K impurity in Cu at T = 800 K | r²SCAN | free energy change per solute atom on segregation from the bulk to grain boundaries -1.80 eV | ΔE_seg (deepest site) -1.99 eV | solute relaxation volume 16.7 Å^3